r²SCAN gives Rh4Ca3Ge4 (I-43m) a lowest plasma frequency of any direction of 2.60 eV, a highest plasma frequency of any direction of 2.60 eV, a root-mean-square Fermi velocity of 3.52 10⁵ m/s, a resistivity times mean free path of 27.7 10⁻¹⁶ Ω m², a resistivity times mean free path, along the best axis of 27.7 10⁻¹⁶ Ω m² and a resistivity times mean free path, along the worst axis of 27.7 10⁻¹⁶ Ω m².
r²SCAN predicts that Li2SrAg2 (I4/mmm) has an energy of formation of -0.18 eV per atom.